Simulation summary

Zn$_{4}$SeS$_{3}$ (P$\bar{4}$3m), Co replacing Zn, alloy with ordered site occupancies by DD-RSH-CAM → Co–S nearest-neighbour bond length for charge 0 2.37 Å, magnitude of the Co displacement from its lattice site for defect charge 0 0.01 Å